Computed values

formula  symmetry  system  method  distance from Sr to O (the nearest O) [Å]  stretching force constant between Sr and O (the nearest O) [eV/Å²]  distance from Sr to O (the 2nd to 4th nearest O) [Å]  stretching force constant between Sr and O (the 2nd to 4th nearest O) [eV/Å²]  distance from Sr to O (the 5th nearest O) [Å]  stretching force constant between Sr and O (the 5th nearest O) [eV/Å²]
GaInZnO4  R3m  Sr atom occupying a Zn lattice site, ordered model, neutral  DFT-r2SCAN  2.26  8.2  2.32  6.3  2.53  1.9